Simulation summary

Within HSE06 hybrid DFT, BiP (space group R3m) (under an applied pressure of 0.5 GPa) (remark: doubtful) is found to have a theoretical direct band gap of 0.411 eV.
Within SCAN, RaP2O6 (space group P-31m) is found to have a theoretical band gap of 4.86 eV.
Within LAK, Cd2Zn2S2SeTe (space group Fmm2) (remark: doubtful: it includes the strain energy of another functional's geometry) is found to have an energy difference ΔE with respect to the C2 ordered configuration of 9.424 meV per atom.
Within r2SCAN meta-GGA, Ti3RuNb2 (space group P6_3/mmc) is found to have a bulk modulus K of 169 GPa.